Within MS2, pyrite-type RuS2 (space group Pa-3) is found to have a lattice constant a of 5.633 Å. Measurements on it find a = 5.57 Å (C2 (pyrite type)).